First-principles data

Li3MoO4 (P-1) was studied in DFT (r2SCAN), where its formation energy from the elements equals -2.26 eV/atom.
Within DFT (r2SCAN), scheelite-type CaZnF4 is found to have a B_0 of 78 GPa.